Simulation summary

Within HSE06 on r²SCAN geometries, an O atom (bonded to 1 In and 2 Zn; 3.71 Å from the defect) at interstitial H (charge -1; as a hydroxyl; nearest metals Zn at 2.5 Å, Zn at 2.5 Å, Zn at 3.2 Å, Ga at 3.6 Å and In at 3.6 Å) in low-density a-InGaZnO4 (ρ = 4.75 g/cm³) (remark: such values missed their lab check; a learned potential made the glass; metals trap two of the electrons, and in HSE06 such forms are almost never as stable as charge +1) is found to have a quadrupole coupling C_Q of ¹⁷O of 4.84 MHz.